First-principles data

AgAuCuI₄ (#5) was studied in SevenNet-l3i5 (machine-learned potential), where its energy of mixing from AgCu2I4 and AgAu2I4 in the I-4 structure equals 0.919 meV/atom.